{"compound": "Hf₃Mo₂WN₆", "space_group": "P6̄2m", "method": "DFT (PBE)", "remark": "doubtful: it includes the strain energy of another functional's geometry", "energy relative to the composition-weighted average of HfWN₂ and HfMoN₂ in their P6̄m2 forms [meV atom⁻¹]": -0.574}
{"compound": "gray tin (tin)", "method": "PBE+D3(BJ)", "remark": "doubtful", "density of states N(E) averaged over approximately EF ± 0.2 eV [states/eV per atom]": 0.058}
{"compound": "Te₂GeO₆", "space_group": "P2₁/c", "system": "(010) face, 6.9 Å thick", "method": "PET-OMAD-S (machine-learned potential)", "γ_surf [J m-2]": 0.36}
{"compound": "La2SbBi", "space_group": "R-3m", "system": "(11-20) surface, 6.9 Å film", "method": "DFT (PBE)", "density of states N(E) averaged over approximately EF ± 0.2 eV [states/eV per atom]": 0.517}